HfO2 [Pca21], Mg migration by the interstitial mechanism, path: the lowest for long-range travel along one line, charge +2
functional: HSE06
remark: not checked against measurements
ΔP_min, lowest principal value of the transition-state elastic dipole tensor less the orientational average of the ground-state one (P > 0 for expansion): -15.3 eV
ΔP2 (ΔP1 ≤ ΔP2 ≤ ΔP3), principal values of the saddle-point elastic dipole minus the orientation-averaged ground-state dipole, positive = expansive: -3.1 eV
largest eigenvalue of ΔPij = Pij(saddle) − ⟨Pij(ground state)⟩ averaged over orientations (positive for lattice expansion): 11.5 eV

anatase O2Ti, Ga diffusing interstitially, path: the lowest for long-range travel, charge +3
functional: HSE06
remark: not checked against measurements
ΔP_min, lowest principal value of the transition-state elastic dipole tensor less the orientational average of the ground-state one (P > 0 for expansion): -6.0 eV
ΔP2 (ΔP1 ≤ ΔP2 ≤ ΔP3), principal values of the saddle-point elastic dipole minus the orientation-averaged ground-state dipole, positive = expansive: 0.2 eV
largest eigenvalue of ΔPij = Pij(saddle) − ⟨Pij(ground state)⟩ averaged over orientations (positive for lattice expansion): 4.2 eV

rutile GeO2 [P42/mnm, tetragonal], H diffusing interstitially, path: the lowest for long-range travel along one line, charge +1
functional: PBEsol
remark: not checked against measurements
ΔP_min, lowest principal value of the transition-state elastic dipole tensor less the orientational average of the ground-state one (P > 0 for expansion): -3.3 eV
ΔP2 (ΔP1 ≤ ΔP2 ≤ ΔP3), principal values of the saddle-point elastic dipole minus the orientation-averaged ground-state dipole, positive = expansive: -0.5 eV
largest eigenvalue of ΔPij = Pij(saddle) − ⟨Pij(ground state)⟩ averaged over orientations (positive for lattice expansion): 2.7 eV

fluorite-type CoSi2, migration of the Ge_{Si}–Vac_{Si} pair, path: the lowest for long-range travel
functional: RPBE
remark: a rival form or path lies close; not checked against measurements
ΔP_min, lowest principal value of the transition-state elastic dipole tensor less the orientational average of the ground-state one (P > 0 for expansion): -3.3 eV
ΔP2 (ΔP1 ≤ ΔP2 ≤ ΔP3), principal values of the saddle-point elastic dipole minus the orientation-averaged ground-state dipole, positive = expansive: -1.8 eV
largest eigenvalue of ΔPij = Pij(saddle) − ⟨Pij(ground state)⟩ averaged over orientations (positive for lattice expansion): 12.4 eV